Calculated properties

Cu2ScMg [P4/mmm] by GGA-PBEsol -> elastic-constant Debye temperature TD 367.6 K
ScGeSbSe4 [R3m] by rVV10 -> atomic volume 25.9 Å³ per atom